At the PBEsol on HSE06 geometries level, Os incorporated on the Al sublattice (Os_Al) in w-AlN (defect charge -2, electron spin 3/2, point symmetry close to C_3v) shows a net spin magnetization summed over all Al sites of 0.42 electrons, a net spin magnetization summed over all N sites of 0.80 electrons and a net spin magnetization summed over all Os sites of 1.78 electrons.